Simulation summary

revPBE+D3(BJ) gives the (010) surface of GaAlP2 in Pmc21 (20.0 Å film) an ionization energy of 5.39 eV. DFT-r2SCAN gives a sheet of β-magnesium chloride in P-3m1, #164 (1 layer) an ionization energy of 8.67 eV. DFT-PBEsol gives the (1 1 0) facet of zincblende Si<sub>0.5</sub>Ge<sub>0.5</sub> (15.9 Å film, hydrogen-capped) an ionization energy of 4.36 eV. WC predicts that a sheet of lead sulfide (PbS) has an ionization energy of 4.22 eV. DFT-PBEsol gives a sheet of Mo<sub>2</sub>WTe<sub>6</sub> an ionization energy of 4.88 eV. DFT-r2SCAN predicts that the neutral Se<sub>S</sub> defect (site 1 of 3) in a sheet of HfSSe (27-atom cell) has an ionization energy of 5.90 eV. DFT-PBE gives the (1 0 0) facet of ordered Hf<sub>0.5</sub>Ti<sub>0.5</sub>O<sub>2</sub> in I-4m2, #119 (3.9 Å film) an ionization energy of 7.22 eV. PBE0 predicts that the (11-20) facet of ordered Ga<sub>0.8</sub>Al<sub>0.2</sub>Sb in R3m, #160 (6.5 Å film) (remark: doubtful: the step to a band edge, which was taken from another method's bands, may not hold here) has an ionization energy of 5.26 eV. RPBE predicts that the (0 0 1) facet of ordered Ge<sub>0.5</sub>Si<sub>0.5</sub>O<sub>2</sub> in P2/c, #13 (9.3 Å film) has an ionization energy of 7.32 eV. optB88-vdW predicts that a sheet of Hf<sub>2</sub>ZrS<sub>2</sub>Se<sub>4</sub> in Cm, #8 (2 layers) (remark: doubtful) has an ionization energy of 6.10 eV. PBE+D3(BJ) gives the (10-10) facet of Na<sub>2</sub>LiGa<sub>3</sub>S<sub>3</sub>Se<sub>3</sub> in P31m, #157 (5.6 Å film) (remark: doubtful: the cells may differ in a second way, such as a distortion that only some of them made, so their differences needn't come from the stated change) an ionization energy of 5.36 eV. HSE06@PBE predicts that the (0 1 0) facet of bismuth selenide (Bi<sub>2</sub>Se<sub>3</sub>) in Pnma, #62 (6.2 Å film) has an ionization energy of 5.33 eV. DFT-PBEsol gives the (0 1 0) facet of ordered Sn<sub>0.5</sub>Si<sub>0.5</sub>O<sub>2</sub> in Cmmm, #65 (6.5 Å film) an ionization energy of 7.51 eV. HSE06@PBE gives the (10-10) surface of wurtzite AlN in P63mc (10.8 Å film) an ionization energy of 6.58 eV. As measured, AlN (P63mc) has an ionisation energy of 9.5 eV (air-exposed epitaxial film, unchanged after sputter and anneal, synchrotron ARUPS). DFT-PBEsol gives the (11-20) facet of Al<sub>3</sub>NP<sub>2</sub> in P3m1, #156 (5.4 Å film) an ionization energy of 5.40 eV. RPBE predicts that the (10-10) facet of ordered SrS<sub>0.25</sub>Se<sub>0.75</sub> in R-3m, #166 (6.3 Å film) has an ionization energy of 3.82 eV.